{"compound": "zinc blende ZnS", "method": "LDA", "energy relative to the P63mc (form 1) phase [meV atom⁻¹]": -1.80}
{"compound": "HfZrSi2O8", "space_group": "P2", "method": "LDA", "theoretical lowest direct bandgap [eV]": 3.896}
{"compound": "RuNiBi2 intermetallic", "space_group": "P-3m1, #164", "method": "PBE", "a-axis length [Å]": 4.160, "c-axis lattice parameter [Å]": 5.500, "ρ_calc [g/cm³]": 11.64, "avg. NN distance r_NN [Å]": 2.753, "distance from ruthenium to the closest atom in its first coordination shell [Å]": 2.750, "longest Ru bond length in the first coordination shell [Å]": 2.778}
{"compound": "MgPb2Hg3S6", "space_group": "P4/mmm", "method": "PET-MAD-S 1.6 (machine-learned potential)", "volume per atom [Å^3/atom]": 22.7}
{"compound": "zinc vanadium oxide ZnV3O7", "space_group": "R-3, #148", "method": "PBE+U", "total magnetic moment per atom [μ_B/atom]": 0.00}
{"compound": "Mn2FePd9 intermetallic", "space_group": "P4/mmm, #123", "method": "SevenNet-0 (machine-learned potential)", "Hill shear modulus [GPa]": 36.09, "E_VRH [GPa]": 97.24, "C11 [GPa]": 131.7, "C12 [GPa]": 95.60, "C13 [GPa]": 93.85, "C33 [GPa]": 125.5}
{"compound": "lutetium cobalt boride Lu3Co11B4", "space_group": "P6/mmm, #191", "method": "PBE", "formation enthalpy [eV/atom]": -0.40}
{"compound": "GeSi4C", "space_group": "P3m1, #156", "system": "+2% biaxial strain in the (0001) plane", "method": "LDA", "density of states within about 0.2 eV of the Fermi energy [states/eV per atom]": 0.105}
{"compound": "fluorite-type nickel disilicide", "system": "+3% biaxial strain in the (110) plane, other dimensions held", "method": "PBEsol", "avg. NN distance r_NN [Å]": 2.370, "distance from nickel to the closest atom in its first coordination shell [Å]": 2.370, "longest Ni bond length in the first coordination shell [Å]": 2.391}
{"compound": "MnP-type vanadium arsenide", "space_group": "Pnma, #62", "system": "+3% biaxial strain in the (010) plane", "method": "PBE", "longest V bond length in the first coordination shell [Å]": 3.140, "out-of-plane strain ε_⊥ for the (010) orientation [%]": -2.876}
{"compound": "Co2NiPtCu4 intermetallic", "space_group": "P4mm, #99", "method": "LDA (VWN)", "total magnetic moment per atom [μ_B/atom]": 0.49}
{"compound": "strontium titanium ruthenium oxide Sr3TiRuO7", "space_group": "I4mm, #107", "system": "-1.5% biaxial strain in the (110) plane", "method": "PBEsol", "density of states within about 0.4 eV of the Fermi energy [states/eV per atom]": 0.280, "spin polarization near E_F [%]": 3.03, "E_strain [meV atom⁻¹]": 5.470, "mean in-plane stress (negative in compression) [GPa]": -4.614}